According to N12, MgCu8In3 (P3m1) has a DOS within ~0.4 eV of EF of 0.257 states/eV per atom. According to r²SCANh, Be2N3Sb (Cmc21) has an atomic volume of 10 Å^3/atom. At the DFT-LDA level, a neutral Te vacancy (site 3 of 4) in SnGe5Te6 (Pm) (24-atom cell, from the pure elements) shows a defect formation energy of 2.0 eV. At the r2SCAN meta-GGA level, the neutral C vacancy (VC) (site 2 of 2) in ordered Ta2.5Nb1.5CN (P3m1) (48-atom supercell) shows an average displacement of first-nearest-neighbor atoms away from the defect site of 0.025 Å and a maximum host-atom displacement of 0.030 Å. According to r2SCAN meta-GGA, a 2D slab of AsGe9S9Se8 (near configuration) has a cell parameter a of 20.95 Å, a cell length b of 21.89 Å, a thickness between the outermost atoms of 3.347 Å and a shortest As···As pair distance d_min of 2.500 Å. According to HSE06 hybrid DFT, the (11-20) surface of NaSmTe2 (R-3m) (4.5 Å film) (remark: doubtful) has a computed band gap Eg of 1.0 eV. According to PET-OMAD-S (machine-learned potential), AuCaGeY(110) surface (F-43m) (thickness t = 7.5 Å) has a surface energy σ of 0.8 J/m². At the r²SCAN+SOC level, tungsten diphosphide(110) surface (C2/m) (thickness t = 8.7 Å) shows a work function of 5.0 eV. At the AM05 level, neutral antisite Na on the Ba sublattice (NaBa) in BaBiHgNa (F-43m) (pure-element reservoirs, 32-atom supercell) (remark: doubtful: it includes the strain energy of another functional's geometry) shows a defect formation energy of 2.0 eV. At the r2SCAN meta-GGA level, the (100) surface of Cr3Al4 (I4/mmm) (4.5 Å film) (remark: doubtful) shows a work function of 3.9 eV. According to r2SCAN meta-GGA, the neutral Hf vacancy (VHf) (14-fold site) in Ga2Hf6Ru (P-62m) (27-atom supercell) has a DOS within ~0.4 eV of EF of 0.869 states/eV per atom. According to r2SCAN meta-GGA, a neutral Al interstitial in LaMn2Al2C (P4/mmm) (24-atom cell, from the pure elements) (remark: doubtful: the cell may not be fully relaxed) has a defect formation energy of 2.9 eV. At the MS-PBEl level, Mg3Pd2PtY3(10-10) surface (P-62m) (thickness t = 12.6 Å) shows a DOS within ~0.2 eV of EF of 0.808 states/eV per atom. At the DFT (PBEsol) level, ordered In0.8Ga0.2As0.6Sb0.4(11-20) surface (R3m) (thickness t = 4.4 Å) shows an ionization potential (IP) of 5.0 eV. At the HSE06 hybrid DFT level, Sr2Ag (Pnma) shows a DOS within ~0.4 eV of EF of 0.672 states/eV per atom. According to SG4, Mo4Ta2W3(11-20) surface (P-3m1) (thickness t = 6.7 Å) (remark: doubtful: it includes the strain energy of another functional's geometry) has a surface energy σ of 3.5 J/m². According to r2SCAN meta-GGA, the neutral P vacancy (VP) (4-fold site) in Cu2P3Y2 (P-1) (28-atom supercell) has a DOS within ~0.4 eV of EF of 0.182 states/eV per atom. At the r2SCAN meta-GGA level, Ni substituting for Co (NiCo) in AlCo4Sc (F-43m) (1/16 substitution) shows a DOS within ~0.4 eV of EF of 0.865 states/eV per atom, a spin polarisation near the Fermi level of -43.78 %, a net magnetic moment of the simulation cell (spin only) of 22.15 μB and a maximum atom-resolved spin moment of 1.722 μB. According to DFT-LDA, Au2SnSrZn(100) surface (I-4m2) (thickness t = 4.4 Å) has a work function of 3.5 eV. At the DFT (PBEsol) level, AgAuHfZr (P4mm) (remark: without LO-TO splitting) shows an ω_max(Γ) of 196 cm-1. At the HSE06 hybrid DFT level, Sn substituting for Ni (SnNi) in ilmenite nickel(II) titanate (12.5% Sn doping) (remark: not the ground state) shows a computed largest gap near EF of 3.038 eV, a computed HOMO-LUMO gap of 0.000 eV, a net magnetic moment of the simulation cell (spin only) of 12 μB and a maximum atom-resolved spin moment of 1.691 μB. At the rVV10 level, a sheet of MnGeSe4 (P2/m) (1 layer) shows a heat of formation of -0.2 eV atom⁻¹. At the r²SCAN+D3(BJ) level, Cl substituting for Se in MoSSe (Pnnm) (1 in 8) shows a cell parameter a of 5.582 Å, a cell length b of 12.69 Å, a c-axis length of 3.235 Å, an average of the 3 shortest interatomic distances from the doping site of 2.533 Å and a change in average atomic volume of -0.520 %. At the HSEsol level, B2CoFeLa (I-4m2) (remark: doubtful: the average over energy may be far from the value at the Fermi level itself, and can even change the other way) shows a DOS within ~0.4 eV of EF of 0.219 states/eV per atom. According to r²SCAN+rVV10, Mn substituting for Ru (MnRu) (next to 3 Al, 1 Co, 7 Cu and 3 Ru) in AlCoCu4Ru2 (R3m) (1/8 substitution) has a DOS within ~0.4 eV of EF of 0.495 states/eV per atom, a spin polarisation near the Fermi level of -7.55 %, a net magnetic moment of the simulation cell (spin only) of 16.08 μB and a maximum atom-resolved spin moment of 3.651 μB. At the DFT (PBEsol) level, As substituting for Nb (AsNb) in potassium niobium oxide (Pm) (1/6 substitution) shows a ΔE_sub of 6.3 eV. At the DFT (PBEsol) level, OZr3(11-20) surface (P6322) (thickness t = 5.6 Å) shows a work function of 3.4 eV. At the HSE06 hybrid DFT level, LaO6ScY2(010) surface (Cm) (thickness t = 7.4 Å) shows a surface energy σ of 1.0 J/m². At the vdW-DF-cx level, Mo substituting for Si (MoSi) in Cu2MgS4Si (Pmn21) (1/4 substitution) shows a net magnetic moment of the simulation cell (spin only) of 2 μB and a maximum atom-resolved spin moment of 1.417 μB. According to DFT (PBEsol), Co2ErGe2(100) surface (I4/mmm) (thickness t = 7.8 Å) has a spin polarisation near the Fermi level of -63.49 % and a maximum atom-resolved spin moment of 2.562 μB. At the r2SCAN meta-GGA level, α-cristobalite silicon dioxide(001) surface (P41212) (thickness t = 10.6 Å) shows an electron affinity (EA) of 4.0 eV. As measured, SiO2 (phase not stated) has an electron affinity of 0.9 eV. According to HSE06 hybrid DFT, V substituting for Si in CdSiSb2 (I-42d) (1 in 8) (remark: doubtful: the moment doesn't fit the electron count, so bands are partly filled on this k-mesh) has a computed largest gap near EF of 1.033 eV, a computed HOMO-LUMO gap of 0.000 eV, a net magnetic moment of the simulation cell (spin only) of 1.25 μB and a maximum atom-resolved spin moment of 2.166 μB.